Simulation summary

Calculations on ordered AlSe$_{0.5}$S$_{0.5}$ (Pmn2$_1$, no. 31) with PBEsol+SOC yield a direction-averaged hole mass m$_h$ (harmonic mean) of 0.888 m0.